Simulation summary

| Formula | Space group | Case | Functional | Remark | top zone-centre optical mode [cm⁻¹] |
|---|---|---|---|---|---|
| Ti3Co | P63/mmc | - | PET-OMat-S (machine-learned potential) | without LO-TO splitting | 315 |
| Cd2 Pb2 S3 Se1 | #5 | - | r²SCAN | without LO-TO splitting | 246 |
| Hf1 In1 Ti2 | #47 | - | PET-MAD-S 1.6 (machine-learned potential) | without LO-TO splitting | 216 |
| Cd3 Te4 Zn1 | #38 | +1.5% uniaxial strain along [100] | PBEsol | without LO-TO splitting | 166 |
| Cu1 Ga1 Ir1 Pd1 | #216 | at 2.5 GPa | r²SCAN | without LO-TO splitting | 218 |
| Mo1 Na2 O2 S2 | #15 | - | SevenNet-l3i5 (machine-learned potential) | doubtful: it relaxed to a cell whose proportions differ from the given one's by over 8%; without LO-TO splitting | 898 |
| As1 K1 P2 Zn4 | #123 | - | HSE06 | without LO-TO splitting | 312 |
| Al5 Pd1 Y3 | #189 | - | PBEsol | without LO-TO splitting | 316 |